compound & symmetry & system & method & remark & result \\
\hline
GeSb2STe3 & R3m, no. 160 & - & HSE06 & doubtful: the step to a band edge, which was taken from another method's bands, may not hold here & calculated bandgap 0.5 eV \\
Li2O(111) & Fm-3m, no. 225 & film thickness 7.9 Å & HSE06@PBE & - & calculated smallest valence-to-conduction band gap at the same k-point 4.291 eV \\